Calculated properties

[ωB97X-D3(BJ)] gaseous C2N2⁻, doublet, anion of: cyanogen: Hirshfeld atomic charge of each N = -0.42 e, Hirshfeld atomic charge of each C = -0.08 e, Hirshfeld atomic spin population of each N = 0.32, Hirshfeld atomic spin population of each C = 0.18